DFT results

Ho2ScHfRe6Os2 in P3m1
functional: DFT-r2SCAN
ρ: 16.19 g/cm³
energy relative to competing phases: 33 meV/atom
electronic DOS g(E_F): 0.82 per eV per atom

(100)-oriented Ti3Nb2WO14 surface in C2/m
functional: r²SCAN+rVV10
ionization potential (semilocal DFT): 9.04 eV
electron affinity at the semilocal level: 7.35 eV

(101)-oriented BiScO4 surface in P2/c
functional: HSE06, as a correction to r²SCAN+rVV10
remark: about 1.3 eV less on a face of like energy
HSE06 ionization potential: 8.01 eV
EA (HSE06, most stable surface): 5.38 eV

Zr3Sn7O20 in P2/c
functional: DFT-HSE06
net spin moment: 0.00 Bohr magnetons per atom

NiAs-type MgS in P63/mmc
functional: DFT-r2SCAN
elastic shear modulus: 49 GPa
Young's modulus E: 121 GPa

Ba3ScPt2Zn2O3 in P4/nmm
functional: DFT-r2SCAN
bulk modulus B_0: 33 GPa

RbMoO3 in Pm-3m, compare: mixture
functional: RPBE
RPBE equilibrium volume: 13.08 Å3/atom
ΔE_f (RPBE): -1.706 eV per atom

Cs2KIn4B4N4 in P-6m2
functional: r²SCAN+rVV10
ρ: 4.16 g/cm³
energy relative to competing phases: 60 meV/atom
cohesion energy: 4.66 eV per atom
electronic DOS g(E_F): 0.35 per eV per atom

K3GdI6 in C2
functional: r²SCAN+rVV10
heat of formation: -1.64 eV per atom

K8Sc9Zr18O18N18 in Cm
functional: DFT-r2SCAN
net spin moment: 0.00 Bohr magnetons per atom

CsHf11Bi3 in C2/m
functional: r²SCAN+rVV10
heat of formation: -0.17 eV per atom

MgBe3Te4 in Pmn2_1
functional: DFT-HSE06
calculated VBM–CBM gap: 3.01 eV